Computed values

Within a collision-limit estimate on ωB97M-V//PBE0-D3(BJ), the gas-phase reaction Be(OH)2 → Be(OH) + OH (remark: not checked against measurements) is found to have a log10 of an upper bound on the high-pressure rate constant in s⁻¹ at 200 °C of -46.8, a log10 of an upper bound on the high-pressure rate constant in s⁻¹ at 300 °C of -35.6 and a log10 of an upper bound on the high-pressure rate constant in s⁻¹ at 400 °C of -27.8.
Within a collision-limit estimate on CCSD(T)//PBE0-D3(BJ), the gas-phase reaction [La(SMe)3]2 → 2 La(SMe)3 (remark: not checked against measurements) is found to have a log10 of an upper bound on the high-pressure rate constant in s⁻¹ at 200 °C of -12.6, a log10 of an upper bound on the high-pressure rate constant in s⁻¹ at 300 °C of -7.1 and a log10 of an upper bound on the high-pressure rate constant in s⁻¹ at 400 °C of -3.3.
the gas-phase reaction PCl2(NEt2) → PCl2 + NEt2 was studied in a collision-limit estimate on ωB97M(2)//PBE0-D3(BJ) (remark: not checked against measurements), where its log10 of an upper bound on the high-pressure rate constant in s⁻¹ at 200 °C equals -14.5, its log10 of an upper bound on the high-pressure rate constant in s⁻¹ at 300 °C equals -8.6 and its log10 of an upper bound on the high-pressure rate constant in s⁻¹ at 400 °C equals -4.4.
Within a collision-limit estimate on ωB97M(2)//PBE0-D3(BJ), the gas-phase reaction TaCl5(OH2) → TaCl5 + H2O (remark: not checked against measurements) is found to have a log10 of an upper bound on the high-pressure rate constant in s⁻¹ at 200 °C of 8.7, a log10 of an upper bound on the high-pressure rate constant in s⁻¹ at 300 °C of 10.0 and a log10 of an upper bound on the high-pressure rate constant in s⁻¹ at 400 °C of 10.9.